{"compound": "tetragonal HfO₈TiZr₂", "space_group": "I-42m", "system": "(001) in-plane biaxial strain of +1.5%", "method": "GGA-PBEsol", "computed band-gap energy [eV]": 3.39}
{"compound": "rhombohedral CdK₂O₆Se₂", "space_group": "R-3m", "method": "PW91", "CBM effective mass [m0]": 0.62}
{"compound": "orthorhombic Ge₂NiRu", "space_group": "Pmn2₁", "system": "at 5 GPa", "method": "r²SCAN", "volume per atom [Å³ per atom]": 13.7}
{"compound": "BaSnTi2O6", "space_group": "Pmm2", "method": "r²SCAN", "computed Eg^dir [eV]": 2.464}
{"compound": "orthorhombic Pt₅Sr₂Zn₅", "space_group": "Amm2", "system": "at the lattice parameters of Sr₂Pt₅Cd₅", "method": "GGA-PBE", "DOS within ~0.4 eV of EF [states/eV per atom]": 0.388}
{"compound": "PbSnSSe", "space_group": "Pm", "system": "-2% biaxial strain in the (001) plane", "method": "B3PW91", "computed Eg^dir [eV]": 1.699}
{"compound": "trigonal Co₆Pd", "space_group": "P-3m1", "system": "(0001) in-plane biaxial strain of -0.75%", "method": "GGA-PBEsol", "lattice parameter a [Å]": 2.500, "lattice parameter c [Å]": 28.32, "mass per unit volume [g/cm³]": 9.965, "avg. NN distance rNN [Å]": 2.427, "shortest Pd–X distance (X in the first shell) [Å]": 2.500, "maximum distance from Pd to its first-shell neighbors [Å]": 2.640}
{"compound": "orthorhombic CrTe₃Zn₂", "space_group": "Imm2", "system": "at 3 GPa", "method": "GGA-PBEsol", "net magnetic moment μ [μB per atom]": 0.67}
{"compound": "rhombohedral MnSSeZn", "space_group": "R3m", "method": "GGA-PBEsol", "volume per atom [Å³ per atom]": 17.2}
{"compound": "orthorhombic B₂NP", "space_group": "Pmm2", "system": "at 0.5 GPa", "method": "PBE+D3(BJ)", "maximum distance from B to its first-shell neighbors [Å]": 1.550, "volume strain εV [%]": -1.602}
{"compound": "hexagonal In₂SSe", "space_group": "P-6m2", "method": "DFT-LDA", "heat of formation [eV atom⁻¹]": -0.57}
{"compound": "rhombohedral Mn₂NiO₆Sn", "space_group": "R3", "system": "(0001) in-plane biaxial strain of +1.5%", "method": "GGA-PBE", "lattice parameter a [Å]": 5.262, "lattice parameter c [Å]": 13.73, "mass per unit volume [g/cm³]": 5.802, "avg. NN distance rNN [Å]": 2.009, "shortest O–X distance (X in the first shell) [Å]": 1.965, "maximum distance from O to its first-shell neighbors [Å]": 2.195}